First-principles data

r2SCAN meta-GGA gives interstitial Au in α-AlF3 (R-3c) (remark: a lower state may be missing; the spin is unsure) a number of unpaired spins in charge state +2 of 1, a number of unpaired spins in charge state +1 of 0.0, a number of unpaired spins in charge state 0 of 1, an Au local moment for q = +2 (PAW sphere) of 0.70 μ_B and an Au local moment for q = 0 (PAW sphere) of 0.44 μ_B.
HSE06 ΔSCF on r2SCAN+rVV10 geometries predicts that an N atom (in C9H17N2Zr; bonded to 2 C and Zr; one of 2 alike) of the adsorbed product of the step Ge-H* + ZrCp(NMe2)3 → Ge-Zr(C5H5)(NMe2)2* + HNMe2 on (2×1)-reconstructed Ge(100) surface with each dimer atom capped by one H (adsorbed at an areal density of 0.78/nm²) (remark: its lab check passed, but had no case like this; the product may have lower forms) has an E_B(N 1s) (adsorbate-free surface E_vac = 0, calibrated to one experimental line) of 402.68 eV.
r2SCAN-D4/SMD//B3LYP-D4 predicts that the aqueous cleavage of the Si-N bond of Si(OH)3-NHSi(NH2)3 (a cluster model of silicon nitride) by water (3 further explicit waters, in pure water, associative path) (remark: this method missed its lab check; ωB97M-V's Si-N barriers are far below those from measured etch rates) has a ΔG‡(25 °C, largest rise from reactants or any earlier minimum) of 65.4 kJ/mol and a lg(k/s⁻¹) per bond from Eyring theory in pure H2O at 25 °C of 1.3.
r2SCAN ΔSCF gives a metal with a share of the trapped electrons at an O vacancy holding one H (charge -1; with two electrons trapped on metals) in amorphous gallium-zinc oxide (1:5 Ga:Zn) (remark: not checked against measurements; a learned potential made the glass; some sites may ionize in a larger cell; most sites are probably less stable than at charge +1) a 1σ of the Ga 2p CLS (N = 14 sites with Ga as that atom) of 0.24 eV.
binary-encounter-Bethe (BEB) theory on G0W0 levels//ωB97X-D3(BJ) gives gaseous Pt(MeCp)Me (name: methyl(methylcyclopentadienyl)platinum) (remark: not checked against measurements; a ground state's spin is unsure) a peak total electron-impact ionisation cross-section of 27.0 Å² and an electron ionization (EI) cross-section peak energy of 70 eV.
HSE06 ΔSCF on r2SCAN geometries gives a Ga atom (with a share of the trapped electrons; neighbours O at 1.84, 1.86 and 1.94 Å; nearest metal Zn at 2.65 Å; 1.41 Å from the defect) at an O vacancy (charge 0; the missing O was bonded to 1 In, 1 Ga and 2 Zn; nearest metals Ga at 1.4 Å, Zn at 1.6 Å, Zn at 1.7 Å, In at 2.7 Å and Zn at 3.3 Å) in non-crystalline In–Ga–Zn oxide with [In]:[Ga]:[Zn] = 5:1:6 (remark: not checked against measurements; a learned potential made the glass) a Ga 2p core-level shift (CLS) from the mean Ga binding energy in the pristine film of 0.03 eV.
r2SCAN+rVV10 predicts that SiMe4 adsorbed on chlorinated rutile TiO2(110), with 2.6 terminal Cl and 2.6 bridging Cl per nm² (molecular adsorbate, areal density 0.87 nm⁻²) (remark: at best metastable, as a reacted form is lower in r2SCAN+rVV10) has a shortest bond from adsorbate C to surface Ti of 2.82 Å and a largest Si-C bond length change upon adsorption of 0.028 Å.
PBEsol at r2SCAN's lattice predicts that selenium incorporated on the arsenic sublattice paired with carbon incorporated on the arsenic sublattice in zincblende AsGa (charge 0, Cs symmetry, local vibrational mode: the highest of 3, mainly a stretch of Ga-C) has an ω_harm (64-site cell, 1 k-point) of 567 cm⁻¹.